DFT results

bare Co(0001), surface Co atom (bonded to 9 Co, and to Cl of the adsorbate; 0.1 Å above the adsorbate-free surface's top heavy atom; one of 4 alike) beside intact adsorbed HfCl4, coverage 1.19 per nm² by PBEsol ΔSCF on r2SCAN+rVV10 geometries (remark: its lab check passed, but had no case like this; about the mean of a spin-split line) -> core-level Co 2p3/2 binding-energy shift (relative to the substrate's own line) -0.21 eV
bare CoSi2(111), ending in a Si-Co-Si trilayer, surface Co atom (bonded to 7 Si, and to Hf of the adsorbate; 0.5 Å below the adsorbate-free surface's top heavy atom) beside intact adsorbed HfCl4, coverage 0.91 per nm² by RPBE ΔSCF on r2SCAN+rVV10 geometries (remark: its lab check passed, but had no case like this; at best metastable, as a reacted form is lower) -> core-level Co 2p3/2 binding-energy shift (relative to the substrate's own line) 0.15 eV